Calculated properties

Formula & Space group & System & Functional & Computed bandgap [eV] \\
\hline
ZrCuSn & Pnma & (010) surface, 6.5 Å film & DFT (LDA) & 0.00 \\